First-principles data

At the HSE06+D3(BJ) level, Hg$_2$SSe$_3$Te$_2$ in Cm (+1.5% biaxial strain in the (001) plane) shows a calculated smallest direct gap of 1.036 eV, an energy relative to the unstrained cell of 4.122 meV/atom and a mean in-plane stress, positive in tension of 1.678 GPa.

At the GGA-PBEsol level, CuPtRuTi in Pmmm shows a lowest optical phonon at the zone centre (negative if imaginary) of 136.2 cm⁻¹, an electron-phonon coupling constant λ of 0.502 and an electrons' mean free path at 300 K of 3.603 nm.

At the mBEEF level, AlBa$_2$Mg$_3$ in R$\bar{3}$m shows a density of states within about 0.2 eV of the Fermi level of 0.815 states/eV per atom.

According to PET-OMat-S (machine-learned potential), MnNiIrPt in Pmmm has a formation energy of -0.2 eV/atom.

According to r²SCAN, Ag$_2$HgO$_4$Si in Pmn2$_1$ has a volume of 14 Å³/atom.

According to HSE06, H$_4$PdSr$_2$ in I4/mmm has a calculated smallest direct gap of 1.972 eV.

Experiment gives Ta2C (P-3m1) a band gap of 0 eV (a metal, no gap). At the r2SCAN+SOC level, alpha-tantalum hemicarbide shows a calculated band gap of 0.0 eV.

According to PET-OMat-S+D3(BJ) (machine-learned potential), Bi$_2$S$_2$Se in Immm has a shear modulus (Hill average) of 14.02 GPa, a Young's modulus (Hill average) of 37.23 GPa, a Poisson's ratio (Hill average) of 0.328, a longitudinal speed of sound in a polycrystal of 2.937 km/s, a transverse speed of sound in a polycrystal of 1.486 km/s and an elastic Debye temperature of 160.8 K.